Calculated properties

With GGA-PBEsol, we obtain for the tetragonal HfTa2Al2(101) surface in No. 127 (10.8 Å slab) an electron work function of 3.93 eV. Calculations on the tetragonal Co2PtNi(100) surface in No. 139 (7.2 Å slab) with WC yield an electron work function of 4.73 eV. With r2SCAN+D4, we obtain for the tetragonal SrAu2ZnGa(100) surface in No. 119 (6.4 Å slab) an electron work function of 3.54 eV. Calculations on the orthorhombic Zr2Zn3(100) surface in No. 43 (6.9 Å slab) with HSE12s yield an electron work function of 3.63 eV. Calculations on a slab cut parallel to the (10-10) plane of TiV2 (thickness ≈ 13 Å) with SOGGA yield an electron work function of 4.06 eV. With HSEsol, we obtain for the (110) surface of Ag3Al7 in C2/m (11.5 Å film) an electron work function of 4.07 eV. With r²SCAN, we obtain for the monoclinic ZnIn5Ga4(100) surface in No. 12 (8.4 Å slab) an electron work function of 4.06 eV. Calculations on the orthorhombic InAuZrTe3(010) surface in No. 63 (22.4 Å slab) with GGA-PBEsol yield an electron work function of 4.05 eV.